K2CrOF5 in Cmcm
functional: r2SCAN+U shifted to the HSE06 gap
real part of the refractive index for E ∥ a at 589 nm: 1.53
index of refraction along b at a wavelength of 589 nm: 1.76
refractive index for 589 nm light polarised parallel to the c-axis: 1.54